Simulation summary

At the ωB97M-V/SMD//B3LYP-D4 level, the second intermediate in the aqueous cleavage of the B-N bond of B(NH2)2-NHB(NH2)2 (a cluster model of boron nitride) by H3PO4 (3 further explicit waters, etchant at 1 mol/L, associative path; at this point: adduct) shows a B–N(leaving group) Wiberg bond index of 0.70, a q_IAO(central B) of 0.80 e, an IAO charge on the leaving N of -0.71 e and a B-O WBO (newly formed bond) of 0.92.